First-principles data

Within harmonic transition-state theory on optB88-vdW//rev-vdW-DF2, AlH(CH$_3$)$_2$F(ads) + TiF$_3$(ads) → Al(CH$_3$)$_2$F(ads) + TiHF$_3$(ads) on Al-terminated γ-TiAl(110) (remark: the same calculation in rev-vdW-DF2 missed its lab check on barriers; a lower minimum lies just before the saddle) is found to have a log10 of the forward rate constant in s⁻¹ (200 °C, per site at unit coverages) of 13.0, a log10 of the forward rate constant in s⁻¹ (300 °C, per site at unit coverages) of 12.7 and a log10 of the forward rate constant in s⁻¹ (400 °C, per site at unit coverages) of 12.5.
the reaction hfac* + O* → CF3C(O)CC(CF3)O* + OH* on Cu(111) (hfac: hexafluoroacetylacetonate) was studied in harmonic transition-state theory on RPBE//rev-vdW-DF2, where its log10 of the forward rate constant in s⁻¹ (200 °C, per site at unit coverages) equals 4.5, its log10 of the forward rate constant in s⁻¹ (300 °C, per site at unit coverages) equals 5.9, its log10 of the forward rate constant in s⁻¹ (400 °C, per site at unit coverages) equals 6.8 and its log10 of the backward rate constant in s⁻¹ (300 °C, per site at unit coverages) equals 6.5.
Within harmonic transition-state theory on optB88-vdW//rev-vdW-DF2, the decomposition SiClCH3* → SiCH3* + Cl* over Ni-terminated δ-Ni2Si(100), indexed with b < a < c (remark: the same calculation in rev-vdW-DF2 missed its lab check on barriers) is found to have a log10 of the forward rate constant in s⁻¹ (200 °C) of 12.2, a log10 of the forward rate constant in s⁻¹ (300 °C) of 12.3, a log10 of the forward rate constant in s⁻¹ (400 °C) of 12.3 and a log10 of the backward rate constant in s⁻¹ (300 °C, per site at unit coverages) of 10.9.
*CH$_3$N → *CH$_2$N + *H over Ru(0001) was studied in harmonic transition-state theory on r²SCAN+rVV10//rev-vdW-DF2 (remark: the same calculation in rev-vdW-DF2 missed its lab check on barriers), where its log10 of the forward rate constant in s⁻¹ (200 °C) equals 7.2, its log10 of the forward rate constant in s⁻¹ (300 °C) equals 8.2, its log10 of the forward rate constant in s⁻¹ (400 °C) equals 8.9 and its log10 of the backward rate constant in s⁻¹ (300 °C, per site at unit coverages) equals 6.4.
Within harmonic transition-state theory on RPBE//rev-vdW-DF2, the carbon-depositing step CNH$_2$* → NH$_2$* + C* on silicon-terminated TaSi$_2$(10$\bar{1}$2) (remark: the surface itself rearranges) is found to have a log10 of the forward rate constant in s⁻¹ (200 °C) of 2.7, a log10 of the forward rate constant in s⁻¹ (300 °C) of 4.5, a log10 of the forward rate constant in s⁻¹ (400 °C) of 5.8 and a log10 of the backward rate constant in s⁻¹ (300 °C, per site at unit coverages) of 0.2.
the reaction Al(hfac)I* → AlI* + hfac* on Al-terminated θ-CuAl2(001) (hfac: hexafluoroacetylacetonate) was studied in harmonic transition-state theory on RPBE//rev-vdW-DF2 (remark: the saddle has no imaginary mode on a rigid slab), where its log10 of the forward rate constant in s⁻¹ (200 °C) equals 5.2, its log10 of the forward rate constant in s⁻¹ (300 °C) equals 6.7 and its log10 of the forward rate constant in s⁻¹ (400 °C) equals 7.7.
the elementary step CH$_2$CHC(O)CHCCC* + O* → CH$_2$CC(O)CHCCC* + OH* on Ir(211) was studied in harmonic transition-state theory on optB88-vdW//rev-vdW-DF2 (remark: the same calculation in rev-vdW-DF2 missed its lab check on barriers; the barrier may be far too high, as the path may not begin at the reactant's lowest pose), where its log10 of the forward rate constant in s⁻¹ (200 °C, per site at unit coverages) equals -8.8, its log10 of the forward rate constant in s⁻¹ (300 °C, per site at unit coverages) equals -4.8, its log10 of the forward rate constant in s⁻¹ (400 °C, per site at unit coverages) equals -2.0 and its log10 of the backward rate constant in s⁻¹ (300 °C, per site at unit coverages) equals -2.5.
the reaction Mo(N(CH3)2)4* → Mo(N(CH3)2)3* + N(CH3)2* on Mo(110) precovered with 4.6 NH per nm² (1.75 nm² cell) was studied in harmonic transition-state theory on r²SCAN+rVV10//rev-vdW-DF2 (remark: the same calculation in rev-vdW-DF2 missed its lab check on clean surfaces' barriers; may be too fast, as any rise to the separated fragments isn't counted), where its log10 of the forward rate constant in s⁻¹ (200 °C) equals 12.1, its log10 of the forward rate constant in s⁻¹ (300 °C) equals 12.1, its log10 of the forward rate constant in s⁻¹ (400 °C) equals 12.1 and its log10 of the reaction probability per collision from the gas (300 °C, if the layer doesn't block it) equals 0.0.
the reaction Rh(acac)3* + H* → Rh(acac)2* + Hacac* on Rh(111) precovered with 7.6 H per nm² (1.57 nm² cell, Hacac: acetylacetone (enol), acac: acetylacetonate) was studied in harmonic transition-state theory on r²SCAN+rVV10//rev-vdW-DF2 (remark: the same calculation in rev-vdW-DF2 missed its lab check on clean surfaces' barriers; the barrier may be too high, as the path starts above the reactants' lowest state; the energy of spin polarization is rev-vdW-DF2's; DFT didn't follow the whole path; the slab's lower magnetic state isn't used; may be too fast, as any rise to the separated fragments isn't counted), where its log10 of the forward rate constant in s⁻¹ (200 °C, per site at unit coverages) equals -9.2, its log10 of the forward rate constant in s⁻¹ (300 °C, per site at unit coverages) equals -5.0 and its log10 of the forward rate constant in s⁻¹ (400 °C, per site at unit coverages) equals -2.0.
the surface dissociation step AlH$_3$Cl* + * → AlH$_3$* + Cl* on Al/Co-terminated CoAl(110) was studied in harmonic transition-state theory on RPBE//rev-vdW-DF2, where its log10 of the forward rate constant in s⁻¹ (200 °C) equals 10.6, its log10 of the forward rate constant in s⁻¹ (300 °C) equals 11.0, its log10 of the forward rate constant in s⁻¹ (400 °C) equals 11.3 and its log10 of the backward rate constant in s⁻¹ (300 °C, per site at unit coverages) equals 10.6.
surface decomposition of AlH(CH$_3$)$_2$Br* to AlH(CH$_3$)$_2$* + Br* on the Al termination of Al$_3$Ti(110) was studied in harmonic transition-state theory on r²SCAN+rVV10//rev-vdW-DF2 (remark: the same calculation in rev-vdW-DF2 missed its lab check on barriers), where its log10 of the forward rate constant in s⁻¹ (200 °C) equals 11.0, its log10 of the forward rate constant in s⁻¹ (300 °C) equals 11.3, its log10 of the forward rate constant in s⁻¹ (400 °C) equals 11.6 and its log10 of the backward rate constant in s⁻¹ (300 °C, per site at unit coverages) equals 11.4.
the reaction CoCl2* + Al* → AlCl* + CoCl* on Co(0001) was studied in harmonic transition-state theory on r²SCAN+rVV10//rev-vdW-DF2 (remark: the same calculation in rev-vdW-DF2 missed its lab check on barriers; the saddle has no imaginary mode on a rigid slab; the saddle is only one stage's, and another may be higher; DFT didn't follow the whole path), where its log10 of the forward rate constant in s⁻¹ (200 °C, per site at unit coverages) equals 12.8, its log10 of the forward rate constant in s⁻¹ (300 °C, per site at unit coverages) equals 12.8, its log10 of the forward rate constant in s⁻¹ (400 °C, per site at unit coverages) equals 12.8 and its log10 of the backward rate constant in s⁻¹ (300 °C, per site at unit coverages) equals 5.5.
the reaction CF* → C* + F* on W(110) was studied in harmonic transition-state theory on RPBE//rev-vdW-DF2, where its log10 of the forward rate constant in s⁻¹ (200 °C) equals 4.2, its log10 of the forward rate constant in s⁻¹ (300 °C) equals 5.7, its log10 of the forward rate constant in s⁻¹ (400 °C) equals 6.8 and its log10 of the backward rate constant in s⁻¹ (300 °C, per site at unit coverages) equals -3.5.
the reaction H2* + Br* → HBr* + H* on Al-terminated Al3Ta(110) was studied in harmonic transition-state theory on rev-vdW-DF2 (remark: this method missed its lab check on barriers), where its log10 of the forward rate constant in s⁻¹ (200 °C, per site at unit coverages) equals -5.8, its log10 of the forward rate constant in s⁻¹ (300 °C, per site at unit coverages) equals -3.1, its log10 of the forward rate constant in s⁻¹ (400 °C, per site at unit coverages) equals -1.1 and its log10 of the backward rate constant in s⁻¹ (300 °C, per site at unit coverages) equals 12.3.
the reaction SiCl3* → SiCl2* + Cl* on Co/Si-terminated CoSi(100) was studied in harmonic transition-state theory on RPBE//rev-vdW-DF2, where its log10 of the forward rate constant in s⁻¹ (200 °C) equals 10.8, its log10 of the forward rate constant in s⁻¹ (300 °C) equals 11.3, its log10 of the forward rate constant in s⁻¹ (400 °C) equals 11.6 and its log10 of the backward rate constant in s⁻¹ (300 °C, per site at unit coverages) equals 13.1.
Within harmonic transition-state theory on rev-vdW-DF2, the surface dissociation step CH$_3$NH$_2$* + * → CH$_2$NH$_2$* + H* on Ni/Si-terminated NiSi(111) (remark: this method missed its lab check on barriers; a much lower path may exist) is found to have a log10 of the forward rate constant in s⁻¹ (200 °C) of -3.2, a log10 of the forward rate constant in s⁻¹ (300 °C) of -0.3, a log10 of the forward rate constant in s⁻¹ (400 °C) of 1.9, a log10 of the backward rate constant in s⁻¹ (300 °C, per site at unit coverages) of -2.2 and a log10 of the reaction probability per collision from the gas (300 °C) of -4.9.
the reaction CHNH* → CNH* + H* on N-terminated ε-TaN(10-11) was studied in harmonic transition-state theory on RPBE//rev-vdW-DF2, where its log10 of the forward rate constant in s⁻¹ (200 °C) equals -2.6, its log10 of the forward rate constant in s⁻¹ (300 °C) equals 0.3, its log10 of the forward rate constant in s⁻¹ (400 °C) equals 2.3 and its log10 of the backward rate constant in s⁻¹ (300 °C, per site at unit coverages) equals 2.3.
the bond scission of adsorbed Al(CH$_3$)Cl that gives AlCl* and CH$_3$* on the Al-terminated (100) surface of RuAl was studied in harmonic transition-state theory on optB88-vdW//rev-vdW-DF2 (remark: the same calculation in rev-vdW-DF2 missed its lab check on barriers), where its log10 of the forward rate constant in s⁻¹ (200 °C) equals 6.3, its log10 of the forward rate constant in s⁻¹ (300 °C) equals 7.4, its log10 of the forward rate constant in s⁻¹ (400 °C) equals 8.2 and its log10 of the backward rate constant in s⁻¹ (300 °C, per site at unit coverages) equals 9.5.
Within harmonic transition-state theory on RPBE//rev-vdW-DF2, the reaction CHOH* → CH* + OH* on Si-terminated IrSi(011) (axes b < a < c) is found to have a log10 of the forward rate constant in s⁻¹ (200 °C) of 11.6, a log10 of the forward rate constant in s⁻¹ (300 °C) of 11.7, a log10 of the forward rate constant in s⁻¹ (400 °C) of 11.9 and a log10 of the backward rate constant in s⁻¹ (300 °C, per site at unit coverages) of 4.5.
Within harmonic transition-state theory on optB88-vdW//rev-vdW-DF2, the bond scission of adsorbed CH$_3$NH$_2$ that gives CH$_3$* and NH$_2$* on the Si-terminated (111) surface of CoSi$_2$ (remark: the same calculation in rev-vdW-DF2 missed its lab check on barriers) is found to have a log10 of the forward rate constant in s⁻¹ (200 °C) of -4.0, a log10 of the forward rate constant in s⁻¹ (300 °C) of -0.8, a log10 of the forward rate constant in s⁻¹ (400 °C) of 1.5, a log10 of the backward rate constant in s⁻¹ (300 °C, per site at unit coverages) of -6.7 and a log10 of the reaction probability per collision from the gas (300 °C) of -8.0.
the reaction PO* → O* + P* on Al/Ir-terminated IrAl(110) was studied in harmonic transition-state theory on RPBE//rev-vdW-DF2, where its log10 of the forward rate constant in s⁻¹ (200 °C) equals 5.5, its log10 of the forward rate constant in s⁻¹ (300 °C) equals 6.8, its log10 of the forward rate constant in s⁻¹ (400 °C) equals 7.8 and its log10 of the backward rate constant in s⁻¹ (300 °C, per site at unit coverages) equals 7.4.
the reaction Mo(N(CH3)2)4* + H* → Mo(N(CH3)2)3* + HN(CH3)2* on Si-terminated tetragonal MoSi2(112) was studied in harmonic transition-state theory on RPBE//rev-vdW-DF2 (remark: the path may rise further; only an estimate, as no saddle converged), where its log10 of the forward rate constant in s⁻¹ (200 °C, per site at unit coverages) equals -4.0, its log10 of the forward rate constant in s⁻¹ (300 °C, per site at unit coverages) equals -1.5, its log10 of the forward rate constant in s⁻¹ (400 °C, per site at unit coverages) equals 0.3 and its log10 of the backward rate constant in s⁻¹ (300 °C, per site at unit coverages) equals -22.1.